Calculated properties

AgAl6RhW4 (P-3m1) by PET-OMat-S (machine-learned potential) -> Hill shear modulus 60.81 GPa, isotropic Young's modulus in the Voigt–Reuss–Hill (VRH) scheme 163.5 GPa, c11 257.4 GPa, c12 127.4 GPa, c13 118.2 GPa, c33 343.6 GPa
TeS2 (P-3m1) by r2SCAN+D3(BJ) -> mean atomic volume 24.4 Å³ per atom
BGaIn3N5 (R3m) by DFT (PBEsol) -> mean atomic volume 12.7 Å³ per atom
TiZr3S4Se4 (P3m1), at 1 GPa by r2SCAN+D3(BJ) -> mean atomic volume 22.5 Å³ per atom
AlB4Mn2W (Pmmm) by DFT (PBEsol) -> net spin moment 0.28 μB per atom
AlLaNi (P-6m2) by rSCAN -> ΔH_f -0.39 eV per atom
AlBaCuSeTe2 (Cmc21) by DFT (r2SCAN) -> mean atomic volume 27.9 Å³ per atom
CaO8S2Sr (R-3) by DFT (PBEsol) -> hole effective mass (harmonic mean over directions) 2.732 m_0, Hill shear modulus 26.60 GPa, isotropic Young's modulus in the Voigt–Reuss–Hill (VRH) scheme 69.03 GPa, c11 96.20 GPa, c12 49.42 GPa
AgNi2Sc4Zn (R-3m) by DFT (PBEsol) -> mean atomic volume 16.9 Å³ per atom
Hf2N6NbV3 (P3m1) by DFT (r2SCAN) -> ΔH_f -1.42 eV per atom
PdTaF6 (Fm-3m), at 2 GPa by SCAN (remark: doubtful: the average over energy may be far from the value at the Fermi level itself, and can even change the other way) -> electronic density of states near the Fermi level (within about 0.2 eV) 1.012 states/eV per atom
NiPtRuSi3 (Pm) by MACE-MPA-0 (machine-learned potential) (remark: doubtful: it relaxed to a cell whose proportions differ from the given one's by over 8%) -> mean atomic volume 13.2 Å³ per atom